tetragonal CrCo2Ir2ZnGa2 (P4mm, No. 99)
functional: HISS
remark: doubtful
V/N: 13.8 A^3/atom

triclinic Y3CuO6 (P-1, No. 2)
functional: N12
remark: doubtful
hole effective mass (harmonic mean over directions): 1.432 m_e